{"compound": "Pd3ZnIn2", "space_group": "P4/mmm", "system": "(101) surface, 6.0 Å film", "method": "HSE06", "work function φ [eV]": 4.23}
{"compound": "monoclinic Y₆CSe₃S₂", "space_group": "C2/m", "system": "(0 1 0) facet, 11.6 Å slab", "method": "PET-MAD-S 1.6 (machine-learned potential)", "specific surface energy [J/m²]": 0.94}
{"compound": "hexagonal Nb-Ir-Al compound Nb₂IrAl₃", "space_group": "P6₃/mmc", "system": "(101̄0) facet, 4.5 Å slab", "method": "r2SCAN", "work function φ [eV]": 3.77}
{"compound": "monoclinic hafnium oxide (Hf₄O)", "space_group": "C2/c", "system": "W_{Hf} (14-fold site), 1-in-24 replacement", "method": "optB88-vdW", "density of states within about 0.4 eV of the Fermi energy [states/eV per atom]": 0.635}
{"compound": "rhombohedral potassium cadmium bromide (K₄CdBr₆)", "space_group": "R3̄c", "system": "neutral V_{K} (6-fold site), pure-element reservoirs, 44-atom supercell", "method": "HSE06", "remark": "doubtful: it includes the strain energy of another functional's geometry", "E_form [eV]": 5.11}
{"compound": "orthorhombic lanthanum lutetium aluminum oxide (LaLu₂AlO₆)", "space_group": "Pmn2₁", "system": "(0 1 0) facet, 11.1 Å slab", "method": "r2SCAN", "E_vac − E_CBM [eV]": 1.46}
{"compound": "Ta3Nb2C5", "space_group": "Immm", "method": "SevenNet-0 (machine-learned potential)", "formation enthalpy [eV atom⁻¹]": -0.60}
{"compound": "rhombohedral strontium tantalum oxide (Sr₃Ta₂O₈)", "space_group": "R3̄m", "system": "neutral V_{O} (2-fold site), pure-element reservoirs, 52-atom supercell", "method": "PBEsol", "E_form [eV]": 5.41}
{"compound": "orthorhombic Sc-Co-Al compound Sc₃CoAl₅", "space_group": "Amm2", "system": "Ir_{Co}, 1-in-4 replacement", "method": "HSEsol", "density of states within about 0.4 eV of the Fermi energy [states/eV per atom]": 0.355}
{"compound": "orthorhombic Si₂N₂O (disilicon dinitride oxide)", "space_group": "Cmc2₁", "method": "PBEsol", "median optical transition energy [eV]": 10.47}
{"compound": "rhombohedral Sb₁₀Se₃", "space_group": "R3̄m", "system": "neutral V_{Se} (3-fold site), periodic cell with 52 atoms", "method": "r2SCAN+D3(BJ)", "mean outward relaxation of the nearest neighbours around the defect [Å]": -0.171, "displacement d_max of the most displaced host atom [Å]": 0.179}
{"compound": "antiperovskite Ba₃SnO", "space_group": "Pm3̄m", "system": "As_{O}, 1-in-8 replacement", "method": "HSE06", "calculated energy separation between the highest filled and lowest empty states [eV]": 0.000}
{"compound": "Au4Si", "space_group": "I-42m", "system": "(110) surface, 12.0 Å film", "method": "PBEsol", "density of states within about 0.2 eV of the Fermi energy [states/eV per atom]": 0.169}
{"compound": "trigonal Co-Ag-Cu compound Co₃AgCu₂", "space_group": "P3m1", "method": "PET-OMat-S (machine-learned potential)", "B_0 [GPa]": 150}
{"compound": "orthorhombic Nb-Al compound Nb₅Al", "space_group": "Cmmm", "system": "(0 1 0) facet, 6.8 Å slab", "method": "BEEF-vdW", "density of states within about 0.2 eV of the Fermi energy [states/eV per atom]": 1.566}
{"compound": "cubic magnesium cobalt gallium carbide (MgCo₆GaC₂)", "space_group": "Fm3̄m", "system": "neutral V_{Mg}, periodic cell with 40 atoms", "method": "HSEsol", "density of states within about 0.4 eV of the Fermi energy [states/eV per atom]": 0.235, "spin polarization ratio near the Fermi energy [%]": 11.24, "total spin magnetic moment of the cell [Bohr magnetons]": 34, "largest atomic spin magnetic moment [Bohr magnetons]": 1.626}
{"compound": "zirconium tin selenide (ZrSnSe₄)", "system": "Hf_{Zr} in a sheet, 1-in-4 replacement", "method": "r2SCAN+rVV10", "calculated largest eigenvalue gap in the neighborhood of the Fermi level [eV]": 0.764, "calculated energy separation between the highest filled and lowest empty states [eV]": 0.764}
{"compound": "trigonal GaSF", "space_group": "P3m1", "system": "two-dimensional (2D) nanosheet, 2-layer-thick film", "method": "TASK", "remark": "doubtful", "IP [eV]": 4.01}
{"compound": "orthorhombic niobium iridium palladium silicide (Nb₂IrPdSi₂)", "space_group": "Pmc2₁", "system": "(0 1 0) facet, 22.0 Å slab", "method": "LDA", "remark": "doubtful: it includes the strain energy of another functional's geometry", "specific surface energy [J/m²]": 3.22}
{"compound": "TlSe-type InGaTe2", "space_group": "I4/mcm", "system": "(100) surface, 12.4 Å film", "method": "LDA", "E_vac − E_CBM [eV]": 5.00}
{"compound": "tetragonal ordered CsCdBr₂.₅Cl₀.₅", "space_group": "I4/mmm", "method": "HSE06@PBE", "calculated energy gap [eV]": 1.88}
{"compound": "Zr6MoRh", "space_group": "I4/mmm", "method": "HSE06", "density of states within about 0.2 eV of the Fermi energy [states/eV per atom]": 0.845}
{"compound": "rhombohedral ordered GeS₀.₂Se₀.₆Te₀.₂", "space_group": "R3m", "method": "BLYP", "calculated lowest direct band-gap energy E_dir [eV]": 0.733}
{"compound": "In₃SeF₇", "system": "two-dimensional (2D) nanosheet", "method": "PBEsol", "remark": "doubtful", "IP [eV]": 7.54}